DFT results

We ran Boltzmann transport with scattering in proportion to the density of states (r²SCAN's bands fitted to HSE06's, with spin-orbit coupling) on Li2PdH4 in I4/mmm and found that its Seebeck coefficient at 600 K and a hole concentration of 10²¹ cm⁻³ with a scattering rate proportional to the density of states is 118 uV/K.